Q: What does rev-vdW-DF2 give for copper gallium telluride (Pm)?
A: The formation energy is -0.1 eV per atom.
When CuGaTe2 (I-42d) is measured, the formation enthalpy is -168.2 kJ/mol.

Q: What does SCAN give for HfTa3Zr4 (Cmmm) (remark: doubtful: it includes the strain energy of another functional's geometry)?
A: The formation energy is 0.2 eV per atom.

Task: estimate the HSE06 result for TaAg2Cu (P4/mmm) (remark: doubtful: it includes the strain energy of another functional's geometry).
Answer: formation energy 0.3 eV per atom

Task: estimate the OFR2 result for Mg$_{2}$Sc$_{2}$Nb (I4/mmm).
Answer: formation energy 0.0 eV per atom

Task: estimate the PBEsol result for Cu9NTe3 (Pm-3m).
Answer: formation energy 0.3 eV per atom

Task: estimate the PBEsol result for Nb$_{5}$Ga$_{6}$ (Cmmm).
Answer: formation energy -0.3 eV per atom

Q: What does PBEsol give for YRh3Si2 (P6/mmm)?
A: The formation energy is -1.0 eV per atom.

Q: What does PET-OMat-S (machine-learned potential) give for ordered Mg$_{0.6}$Hg$_{0.4}$S$_{0.2}$Te$_{0.8}$ (R3m)?
A: The formation energy is -0.6 eV per atom.